Formula & Space group & Case & Method & Remark & Result \\
\hline
MoSi$_2$ & I4/mmm & isolated 0.59 nm thick (101) slab, 6-atomic-layer slab, both surfaces Si-terminated, unrelaxed spacing of 0.99 Å to the subsurface Mo layer, T = 300 K, transport along [010] & RPBE on rescaled r²SCAN geometries & not checked against measurements & Sharvin conductance per unit width 4.94 G₀/nm; ballistic electrical conductance divided by cross-section area 0.641 ×10¹⁵ S/m²; ballistic conductance per unit area normalised by its bulk value 5.74; conductivity ratio σ/σ$_{bulk}$ assuming equal, constant relaxation times 4.12 \\
Langmuir–Hinshelwood step cyclo[C(C(CH$_3$)$_2$)CH(O)CHC(CH$_2$)CHCH](a) + O(a) → cyclo[C(C(CH$_2$)(CH$_3$))CH(O)CHC(CH$_2$)CHCH](a) + OH(a) over Ru(0001) & - & - & RPBE//rev-vdW-DF2 & - & transition-state energy relative to the separately adsorbed reactants 1.11 eV \\
an N vacancy near the interface of SiO2 on Si3N4 & - & 4.6 Å into the amorphous Si3N4 from interface 1, at a site bonded to 3 Si & HISS & one site in one model; the glass itself may hold the carrier; not converged with the cell's size; the same calculation in HSE06 missed its lab check & defect level (+2/+1) above E$_V$ of a-Si$_3$N$_4$ 0.73 eV; defect level (-2/-3) above E$_V$ of a-Si$_3$N$_4$ 4.78 eV \\
monoclinic HfO$_2$ & P2$_1$/c & complex formed by an O vacancy and In on the Hf site, charge 0, spin 1/2, on the O site with 3 Hf at a mean 2.08 Å, about C1 symmetry, nucleus: O with 2 Hf at 2.01 to 2.09 Å and 1 In at 2.12 Å, 2.12 Å from the atom with the most spin & r²SCAN on HSE06 geometries & this charge is never the stable one; in a test radical the isotropic part was over 25% off the all-electron value & ¹⁷O isotropic hyperfine coupling constant -43.0 MHz; anisotropic ¹⁷O hyperfine coupling constant b (A∥ = a + 2b) -6.99 MHz \\
CH$_2$NC* → CH$_2$* + CN* on Si-terminated RhSi(011) (MnP-type, b < a < c) & - & - & harmonic transition-state theory on optB88-vdW//rev-vdW-DF2 & the same calculation in rev-vdW-DF2 missed its lab check on barriers & log10 of the rate constant of the forward reaction in s⁻¹ at 200 °C 1.1; log10 of the rate constant of the forward reaction in s⁻¹ at 300 °C 3.4; log10 of the rate constant of the forward reaction in s⁻¹ at 400 °C 5.1; log10 of the reverse rate constant in s⁻¹ at 300 °C, per site at unit coverages 2.3 \\
c-Si & - & substitutional Ag dopant, lowest-energy structure taken separately for each charge & hybrid DFT (HSE06) & - & lowest eigenvalue of the elastic dipole tensor in charge state -2, with the Fermi level at the VBM (positive for lattice expansion) -1.8 eV; second-largest principal value of the elastic dipole tensor P$_{ij}$ at q = -2 with the Fermi level at the valence band edge (positive sign for expansion) 5.0 eV; largest principal elastic dipole component, q = -2, Fermi level referenced to and set at the VBM (positive sign for lattice dilation) 5.0 eV \\
OH/H-terminated Si$_{0.5}$Ge$_{0.5}$(100) (OH on Si and H on Ge in each dimer, alternating sides of the row) & - & etch step (*Ge)(*GeH)(*Si)Si(OH) + HF(g) + HF(g) → (*Ge)(*GeH)SiF(OH) + *SiH + HF(g) (HF breaking the Si-Si back bond, with a second HF as the proton's relay), scission of the 2.36 Å bond at the Si center initially coordinated by one O (1.66 Å), one Si (2.36 Å) and two Ge (2.40, 2.47 Å), 1.22 nm² cell & r²SCAN+rVV10 & not checked against measurements; one random arrangement of the alloy & total binding energy of the two coadsorbed reactants relative to the free molecules and surface (negative if bound) -1.46 eV; net energy change from isolated reactants to isolated products -0.94 eV; E(separated products) − E(separated reactants) at the best site found -1.10 eV; reaction energy ΔE$_r$ (free reactants to adsorbed products, desorption excluded) -1.45 eV \\
GaInO$_4$Zn & P2/m & Fe on the Ga site, Ga and Zn ordered in rows, charge +1, spin 2, about Cs symmetry, nucleus: Ga with 5 O at 1.87 to 2.15 Å, 3.32 Å from the atom with the most spin, mean of 2 alike & hybrid DFT (HSE06) & the sign means little, as η is near 1 & ⁶⁹Ga quadrupole coupling constant -8.34 MHz; η$_{EFG}$ 0.98 \\
amorphous In-Zn-O with In:Zn = 5:1 & - & O atom (bonded to 3 In and 1 Zn; 3.91 Å from the defect) at interstitial H (charge -1; as H on metal; nearest metals In at 1.9 Å, In at 2.0 Å, In at 2.2 Å, In at 3.2 Å and Zn at 3.3 Å) & LAK on r²SCAN geometries & such values missed their lab check; a learned potential made the glass; usually not the lowest form at this charge & ¹⁷O quadrupolar coupling constant C_Q 5.03 MHz \\
gas-phase dissociative electron attachment e⁻ + MgMeCl → MgCl + CH3⁻ & - & - & ωB97M-V//ωB97X-D3(BJ) & not checked against measurements & thermochemical threshold at 0 K 2.77 eV \\
regular-density glassy SiO$_2$ (structure created by bond switching) & - & reaction Si-O + NH3 → Si-NH2 + H-O of one molecule with one Si-O bond, single typical site, bond length 1.61 Å, target Si coordination: 4 O, leaving O coordination: 2 Si, bond angle at O: 146°, molecule alongside but not yet reacted & r²SCAN+rVV10 & the glass is a bond-switching model; other bonds change too & internuclear distance r between the attacked silicon and the leaving oxygen 1.61 Å; interatomic distance from the attacked Si center to the N of the reacting molecule 3.53 Å; r(N_mol···H_transferred) 1.01 Å; leaving O–transferred H separation 2.05 Å \\
CH$_3$CH* → CH$_3$* + CH* on Ni-terminated δ-Ni$_2$Si(100) (lattice parameters b < a < c) & - & - & harmonic transition-state theory on RPBE//rev-vdW-DF2 & - & log10 of the rate constant of the forward reaction in s⁻¹ at 200 °C -0.3; log10 of the rate constant of the forward reaction in s⁻¹ at 300 °C 2.1; log10 of the rate constant of the forward reaction in s⁻¹ at 400 °C 3.7; log10 of the reverse rate constant in s⁻¹ at 300 °C, per site at unit coverages 6.1 \\